Simulation summary

Task: estimate the r2SCAN result for the (101̄0) facet of Li₃NdBi₂ in P3̄m1 (4.0 Å film).
Answer: surface energy γ 0.77 J/m^2

Q: What does PBEsol give for RbLi₂F₃ in I4/mmm?
A: The electron effective mass is 0.56 m_0.

Q: What does PBEsol give for a neutral vacancy on the Pt sublattice (VPt) (site 1 of 5) in Pt₉NiSi₅ in I4̄m2 (30-atom cell, from the pure elements)?
A: The defect formation energy is 1.64 eV.

Task: estimate the r2SCAN result for a neutral vacancy on the vanadium sublattice (v_V) in ZrVF₆ in I4/mmm (32-atom cell, from the pure elements) (remark: doubtful).
Answer: defect formation energy 4.31 eV

Q: What does PBEsol+DMFT give for the (001) facet of MnNi₂ in I4₁/amd (5.4 Å film)?
A: The calculated E_gap is 0.00 eV.

Q: What does vdW-DF2 give for ZnHg3S4 in P63mc (remark: doubtful: it includes the strain energy of another functional's geometry)?
A: The mixing enthalpy with respect to P63mc ZnS and P63mc HgS is 11.42 meV per atom.

Q: What does r²SCAN+SOC give for the (101) facet of Zr₅Mo in P4/mmm (9.5 Å film)?
A: The electronic density of states near the Fermi level (within about 0.2 eV) is 1.402 states/eV per atom.

Q: What does PBEsol give for a neutral vacancy on the La sublattice (VLa) in LaCo in P6₃/mmc (32-atom cell)?
A: The electronic density of states near the Fermi level (within about 0.4 eV) is 0.791 states/eV per atom, the DOS spin polarization near EF is -8.21 % and the largest on-site spin moment is 0.744 μB.

Q: What does HSE06 give for the (10-10) surface of BaMo3Se3 in P63/m (7.7 Å film)?
A: The electronic density of states near the Fermi level (within about 0.2 eV) is 0.222 states/eV per atom.

Q: What does rVV10 give for a two-dimensional structure of LiCrBr₄ in P2/m (2 layers)?
A: The hole effective mass (harmonic mean over directions) is 0.933 m_0 and the largest on-site spin moment is 2.877 μB.

Task: estimate the PBEsol result for the (100) facet of Ta₄Rh₅ in I4/mmm (12.6 Å film).
Answer: electronic density of states near the Fermi level (within about 0.2 eV) 0.805 states/eV per atom

Q: What does PBEsol give for Fe2PtNi2 in P4mm (remark: doubtful)?
A: The E_f is -0.03 eV per atom.

Task: estimate the PBEsol result for the (101) facet of Ti₃Pd₂ in P4/mmm (11.2 Å film).
Answer: surface energy γ 2.26 J/m^2

Task: estimate the BEEF-vdW result for CdZnHg₂STe₃ in Amm2.
Answer: modulus of rigidity (Hill average) 13.60 GPa, Young's modulus (Voigt–Reuss–Hill average) 36.23 GPa, Γ-point frequency of the computational cell's topmost phonon branch 206.6 cm⁻¹, mixing enthalpy with respect to Amm2 CdHg₃STe₃ and Amm2 CdZn₃STe₃ 2.957 meV per atom, VRH Poisson's ratio 0.332 and polycrystalline longitudinal elastic wave velocity vl 2.949 km/s

Q: What does rMS-RPBEl give for Li-site Zn (ZnLi) (4-fold site) in K₂Li₃I₅ in C2/m (1 in 9)?
A: The total magnetic moment per cell is 0.995 μB and the largest on-site spin moment is 0.333 μB.

Q: What does r²SCAN+SOC give for Ti₃Nb₃Ta₂C₆ in Pm?
A: The calculated E_gap is 0.00 eV.